DFT results

formula; case; method; remark; average fluorine Born charge along a [e]; mean fluorine dynamical effective charge along the b axis [e]; site-averaged BEC of F along c [e]
perovskite SrTiO3 with 1 Sc for Ti and 1 F for O in 8 formula units; lowest arrangement found, stress-free, space group Cm, pseudocubic axes a ≤ b ≤ c; PBEsol on r2SCAN+rVV10 geometries; not checked against measurements; -1.36; -1.36; -2.39
perovskite-type SrTiO3 co-doped on the O sublattice with 1 N and 1 F per 8 formula units; zero-stress geometry in P1, lowest-energy atomic arrangement found, axes chosen so that apc ≤ bpc ≤ cpc; PBEsol on r2SCAN+rVV10 geometries; "not checked against measurements; its symmetry isn't settled"; -1.37; -1.38; -2.78